DFT results

Formula	Symmetry	System	Functional	Remark	Result
VTi₃O₈	No. 10	S_O (site 4 of 4), 1 in 32	DFT (r2SCAN)	-	total magnetic moment per cell 4 μB; largest local magnetic moment (spin contribution) 0.879 μB
InMo₃S₃	No. 176	(0001) face, 11.1 Å film	SCAN+rVV10	doubtful: it includes the strain energy of another functional's geometry	specific surface energy 1.15 J m-2
HfBaAs₂	No. 12	-	DFT (PBEsol)	-	bulk modulus 70 GPa
HgZn₂CdSTe₃	No. 38	-	hybrid DFT (HSE06)	-	electron effective mass 0.12 m_e
V₂TiBaO₈	No. 164	Br_O (1-fold site), 1 in 24	DFT (r2SCAN)	doubtful: the run may have ended in a false, metastable or unconverged electronic or spin state	largest local magnetic moment (spin contribution) 0.500 μB
BaGeAs	-	(11-20) film, about 9 Å thick	DFT (PBEsol)	-	vacuum work function 3.20 eV
NiTiBaAs₂	No. 119	(100) face, 10.0 Å film	DFT (PBEsol)	-	net magnetic moment μ 0.05 Bohr magnetons per atom
permingeatite (Cu₃SbSe₄)	-	-	hybrid DFT (HSE06)	-	density of states within about 0.4 eV of the Fermi energy 0.135 states/eV per atom
Sn₃Ge₂Si	No. 119	(100) face, 6.5 Å film, hydrogen-capped	PET-OMat-S (machine-learned potential)	-	surface energy referenced to the bulk and molecular H₂ 0.293 J m-2
Ru₅Si₃	No. 193	neutral V_Si, 32-atom cell, Si-rich	hybrid DFT (HSE06)	doubtful: it includes the strain energy of another functional's geometry	formation energy E_f 3.61 eV
RhCa₂N₂	No. 139	(001) face, 18.4 Å film	optB88-vdW	-	specific surface energy 1.05 J m-2
MnMgRb₂F₆	No. 123	Zn_Mg, 1 in 4	DFT (r2SCAN)	not the ground state	calculated maximum bandgap in the neighbourhood of the Fermi energy 3.066 eV; calculated E_LUMO − E_HOMO 3.066 eV
GaIn₂BiS₆	No. 11	(010) face, 3.8 Å film	DFT (PBEsol)	-	electron affinity χ 3.96 eV
YPo	No. 225	(001) face, 9.4 Å film	HISS	-	density of states within about 0.2 eV of the Fermi energy 0.429 states/eV per atom
Ga₂Cd₂Ag₂TeSe₅	No. 1	-	DFT (r2SCAN)	-	ΔEf -0.56 eV per atom
Zn₆Au₂Pd	No. 12	(100) face, 8.3 Å film	mBEEF	doubtful	density of states within about 0.2 eV of the Fermi energy 0.346 states/eV per atom